Simulation summary

According to r2SCAN meta-GGA, orthorhombic BaMg [Imma, orthorhombic] has a CIE 1976 lightness of 77, a CIE a* of 3, a b* (CIELAB color) of -4 and a C* of 5.

At the r2SCAN meta-GGA level, hexagonal LaRhPt [P6̄m2, hexagonal] shows a CIE 1976 lightness of 81, a CIE a* of -3, a b* (CIELAB color) of 3 and a C* of 4.

At the r2SCAN meta-GGA level, SrRh3Sn2 [P6/mmm] shows a CIE 1976 lightness of 81, a CIE a* of 0.00, a b* (CIELAB color) of 14 and a C* of 14.

According to r2SCAN meta-GGA, Cu2SeCl2 [C2/c] has a CIE 1976 lightness of 65, a CIE a* of -6, a b* (CIELAB color) of 20 and a C* of 21.